CaGeMg in P6$_3$/mmc, #194 was studied in SevenNet-0 (machine-learned potential), where its min. optical phonon freq. at Γ (imag. as negative) equals -75.33 cm⁻¹.

Sn2Si3 in Imm2 (at 3 GPa) was studied in HISS (remark: doubtful), where its computed band gap E$_g$ equals 0.31 eV.

Au2Ge2BiSb in Pm was studied in HSEsol (remark: doubtful: it relaxed to a cell whose proportions differ from the given one's by over 8%), where its mean density of states in a window of roughly ±0.2 eV centred on E$_F$ equals 0.382 states/eV per atom.

Within PET-MAD-S 1.6+D3(BJ) (machine-learned potential), PoTeSe4 in P2/m is found to have a formation enthalpy of -0.10 eV per atom.

Within DFT (r2SCAN), AuHf$_4$Ir in P4/mmm, #123 (+3% [001] uniaxial strain, lateral dimensions fixed) (remark: without LO-TO splitting) is found to have a top zone-centre optical mode of 170 cm⁻¹.

Within PBEsol+D3(BJ), Cd$_3$PbS$_2$Se$_2$ in C2, #5 is found to have a computed band gap E$_g$ of 1.40 eV.

NiRh$_2$Zr in P4/mmm, #123 was studied in r²SCAN+rVV10, where its mean density of states in a window of roughly ±0.2 eV centred on E$_F$ equals 0.999 states/eV per atom and its ⟨v$_F$⟩ equals 3.276 10⁵ m/s.

Cd$_6$S$_5$Se in P31m, #157 was studied in PET-OMat-S (machine-learned potential), where its polycrystalline shear modulus in the Voigt-Reuss-Hill approximation equals 16.80 GPa, its E$_{Hill}$ equals 45.45 GPa, its c$_{11}$ equals 74.77 GPa, its c$_{12}$ equals 42.83 GPa, its c$_{13}$ equals 35.88 GPa and its c$_{33}$ equals 83.17 GPa.

Within DFT-PBEsol, Zr2VZn in P4/mmm (remark: doubtful) is found to have a room-temperature resistivity of 66.0 μΩ-cm.

Within HISS, AuLa$_2$LiO$_2$Te$_2$ in P$\bar{4}$m2, #115 is found to have a computed lowest direct bandgap of 2.532 eV, a directionally averaged hole effective mass (harmonic mean) of 0.426 m_0, a polycrystalline shear modulus in the Voigt-Reuss-Hill approximation of 32.76 GPa, an E$_{Hill}$ of 84.47 GPa, a c$_{11}$ of 133.3 GPa and a c$_{12}$ of 45.55 GPa.

BaO$_4$Sr in Cmmm, #65 ((100)-plane biaxial strain: +0.5%) was studied in PBEsol+D3, where its strain energy E$_s$ equals 0.451 meV/atom and its mean biaxial stress (tension positive) equals 0.938 GPa.

CSi in Imm2, #44 (at 16 GPa) was studied in vdW-DF-cx (remark: doubtful: the gap is so narrow that the bands may be crossed or inverted), where its computed lowest direct bandgap equals 1.605 eV. Measurements on CSi (cubic, F-43m) at ambient pressure find a smallest direct gap of 6.0 eV (300 K).

Mg$_3$S$_3$Se$_2$Zn$_2$ in R3m, #160 (at 3 GPa) was studied in DFT-PBEsol (remark: without LO-TO splitting), where its top zone-centre optical mode equals 400 cm⁻¹.

Within vdW-DF3-opt2, Cu2CdGeSe3Te in Cm (+1% uniaxial strain along [010], other dimensions held) is found to have a computed band gap E$_g$ of 0.00 eV.

AlIrMo$_6$ in P4/mmm, #123 was studied in PET-MAD-S 1.6 (machine-learned potential), where its polycrystalline shear modulus in the Voigt-Reuss-Hill approximation equals 69.58 GPa, its E$_{Hill}$ equals 187.3 GPa, its c$_{11}$ equals 286.7 GPa, its c$_{12}$ equals 115.1 GPa, its c$_{13}$ equals 194.6 GPa and its c$_{33}$ equals 268.6 GPa.

MgS$_2$Se$_2$Zn$_3$ in R$\bar{3}$m, #166 was studied in HISS, where its computed lowest direct bandgap equals 1.250 eV.

Within PET-OMat-S (machine-learned potential), half-Heusler HfPbPt is found to have a polycrystalline shear modulus in the Voigt-Reuss-Hill approximation of 54.99 GPa, an E$_{Hill}$ of 143.7 GPa, a c$_{11}$ of 186.2 GPa, a c$_{12}$ of 92.05 GPa, a c$_{44}$ of 61.03 GPa and a VRH Poisson's ratio of 0.306.

Br$_5$ClInSr$_2$Tl in P1, #1 was studied in evGW0@r²SCAN, where its computed band gap E$_g$ equals 5.73 eV.

Within mBEEF, MgNTi$_3$ in Pm$\bar{3}$m, #221 (lattice parameters set to MgZr$_3$N values) is found to have a mean density of states in a window of roughly ±0.2 eV centred on E$_F$ of 0.908 states/eV per atom.

Within PET-MAD-S 1.6 (machine-learned potential), Nb2Ta2CN3 in P3m1 is found to have a formation enthalpy of -1.03 eV per atom.

Within DFT-PBEsol, Au3 Cs3 F3 K1 Rb2 in No. 8 is found to have an electron effective mass m* of 0.47 m_0.

IrWO4 in I41md was studied in TM, where its mean density of states in a window of roughly ±0.4 eV centred on E$_F$ equals 0.463 states/eV per atom.

Within DFT (LDA), Ba3SrGe2Te8 in Pm is found to have a computed band gap E$_g$ of 0.41 eV.

BiIn$_3$Te$_4$ in I4/mmm, #139 was studied in DFT (r2SCAN), where its formation enthalpy equals -0.32 eV per atom.